Calculated properties

zincblende BeS (F4̄3m), +2% biaxial strain in the (110) plane, other dimensions held by hybrid DFT (HSE06) → mean nearest-neighbour (NN) spacing 2.120 Å, shortest S–neighbor distance in the first coordination shell 2.120 Å, longest S–X distance (X = first-shell neighbor) 2.139 Å
CuC₂N₂Se₂ (P1̄), on the lattice of CuC2N2S2 by r²SCAN+D3(BJ) → mean nearest-neighbour (NN) spacing 1.436 Å, mean distance between the Se site and its first-shell neighbors 1.775 Å
Mn₃ZnS₂Te₂ (Pm), +2.4% shear strain between [001] and [010] by hybrid DFT (HSE06) → mean nearest-neighbour (NN) spacing 2.480 Å, shortest Te–neighbor distance in the first coordination shell 2.616 Å, longest Te–X distance (X = first-shell neighbor) 2.778 Å
Ti₃Ir₂Pt (P4/mmm), +2.4% biaxial strain in the (001) plane, other dimensions held by DFT (r2SCAN) → mean nearest-neighbour (NN) spacing 2.742 Å, shortest Pt–neighbor distance in the first coordination shell 2.838 Å, longest Pt–X distance (X = first-shell neighbor) 2.957 Å
CsMgZn3As3 (Pmm2), on the lattice of CsCdZn3As3 by DFT (r2SCAN) → mean nearest-neighbour (NN) spacing 2.701 Å, mean bond length between the Mg site and its 9 nearest neighbours 2.873 Å
Cs₄Cu₃Ag (Pmm2), +2% biaxial strain in the (001) plane, other dimensions held by DFT (r2SCAN) → mean nearest-neighbour (NN) spacing 3.007 Å, shortest Cs–neighbor distance in the first coordination shell 3.439 Å, longest Cs–X distance (X = first-shell neighbor) 4.028 Å
Mn2YBiO6 (R3), on the lattice of Mg2YBiO6 by DFT (r2SCAN) → mean nearest-neighbour (NN) spacing 2.048 Å, mean bond length between the Mn site and its 6 nearest neighbours 2.029 Å
Ca2ZnCd3Ga2Al2 (C2), +1.5% shear strain between [001] and [010] by DFT (r2SCAN) → mean nearest-neighbour (NN) spacing 2.717 Å, shortest Ca–neighbor distance in the first coordination shell 3.220 Å, longest Ca–X distance (X = first-shell neighbor) 3.761 Å
BaPtZnIn (R3m), +1.5% uniaxial strain along [0001], other dimensions held by DFT (r2SCAN) → mean nearest-neighbour (NN) spacing 2.891 Å, shortest Pt–neighbor distance in the first coordination shell 2.602 Å, longest Pt–X distance (X = first-shell neighbor) 2.829 Å
RuSe₂ (C2/m), +3.6% shear strain between [001] and [010] by r²SCAN+D3(BJ) → mean nearest-neighbour (NN) spacing 2.399 Å, shortest Se–neighbor distance in the first coordination shell 2.359 Å, longest Se–X distance (X = first-shell neighbor) 2.567 Å
anti-ThCr2Si2-type Gd₂BiO₂, +1% uniaxial strain along [001], other dimensions held by DFT (PBEsol) → mean nearest-neighbour (NN) spacing 2.507 Å, shortest Gd–neighbor distance in the first coordination shell 2.245 Å, longest Gd–X distance (X = first-shell neighbor) 2.245 Å
KHg₂InSe₄ (I222), +3% shear strain between [100] and [010] by DFT (r2SCAN) → mean nearest-neighbour (NN) spacing 2.629 Å, shortest Se–neighbor distance in the first coordination shell 2.473 Å, longest Se–X distance (X = first-shell neighbor) 2.615 Å
W₂GaC (R3m), +2.4% biaxial strain in the (0001) plane, other dimensions held by DFT (r2SCAN) → mean nearest-neighbour (NN) spacing 2.301 Å, shortest Ga–neighbor distance in the first coordination shell 2.781 Å, longest Ga–X distance (X = first-shell neighbor) 3.067 Å
La₃AlO (Pm3̄m), on the lattice of La3SnO by DFT (r2SCAN) → mean nearest-neighbour (NN) spacing 2.740 Å, mean bond length between the Al site and its 12 nearest neighbours 3.579 Å
CaAl₂Ge₂O₈ (P3̄), on the lattice of SrAl2Ge2O8 by DFT (r2SCAN) → mean nearest-neighbour (NN) spacing 1.805 Å, mean bond length between the Ca site and its 6 nearest neighbours 2.531 Å
Mg₃Nb₂O₈ (R3̄m), on the lattice of Mg3V2O8 by DFT (r2SCAN) → mean nearest-neighbour (NN) spacing 1.873 Å, mean bond length between the Nb site and its 4 nearest neighbours 1.836 Å